Computed values

TaNbSe (tantalum niobium selenide) [Imma] | HSE03 (remark: doubtful: it includes the strain energy of another functional's geometry) | ΔE relative to the P4mm ordered structure (54% unlike pairs): 2.616 meV atom⁻¹